First-principles data

Compound	Symmetry	System	measured	Functional	Electron affinity [eV]
LaBaBS<sub>4</sub>	P2<sub>1</sub>/m, #11	(110) facet, top layer B, then a half-occupied layer of S and S, from the bulk band edges	-	HSE06	3.35
cubic diamond (C)	-	(110) facet, top layer a half-occupied layer of C, then C, from the bulk band edges	electron affinity = 1.4 eV (diamond, single crystal, (110) face, oxygen-terminated surface, UPS)	HSE06	0.87
BiAl(BO3)2	C2	(001) surface, ending in half a plane of Bi over O, from the bulk band edges	-	HSE06	0.72
Ni<sub>2</sub>SrF<sub>6</sub>	P-31m, #162	(10-10) facet, top layer SrF<sub>2</sub>, then Ni, from the bulk band edges	-	r2SCAN+U	1.04